First-principles data

| formula | symmetry | system | functional | film thickness required to reach an optical density of 3 at 193 nm [nm] | n_film(193 nm) | k_film(193 nm) |
|---|---|---|---|---|---|---|
| Zn2Sn2Sb3As | C2 | gap: HSE06 | r2SCAN with the gap of HSE06, with independent particles | 47 | 1.08 | 2.37 |
| CrMnSi2 | P21 | gap: HSE06 | r2SCAN, with independent particles | 42 | 2.91 | 2.39 |
| CaTl2Bi | P4/mmm | gap: HSE06 | r2SCAN+rVV10, with independent particles | 60 | 0.75 | 1.91 |
| BaCu8P4 | I4/m | gap: HSE06 | r2SCAN, with independent particles | 67 | 1.74 | 1.61 |
| ZrNi4Pt | F-43m | gap: HSE06 | r2SCAN, with independent particles | 50 | 1.31 | 2.20 |
| Er2Rh3Si | R-3m | gap: HSE06 | PBEsol, with independent particles | 53 | 1.56 | 2.06 |
| Ca2CuO3 | Immm | gap: own | r2SCAN, with independent particles | 173 | 2.00 | 0.61 |
| ZrCu4Ag | F-43m | gap: HSE06 | r2SCAN, with independent particles | 57 | 1.09 | 1.96 |